formula; symmetry; case; theory; result
α-aluminium phosphate; -; -1.5% uniaxial strain along [11-20]; PBEsol; avg. transverse strain εT 0.200 %
ordered Sn0.5Ge0.5O2; Pmn21; +1% biaxial strain in the (010) plane; HSE06@PBE; theoretical lowest direct bandgap 2.218 eV
Cu10Hg2Sb4S13; I-42m; +2% biaxial strain in the (001) plane, other dimensions held; SevenNet-l3i5+D3(BJ) (machine-learned potential); "strain energy per atom 6.466 meV per atom; mean in-plane stress (negative in compression) 2.545 GPa"
LaYAl2O6; Imm2; -4.5% uniaxial strain along [001]; HSE06@PBE; theoretical lowest direct bandgap 6.211 eV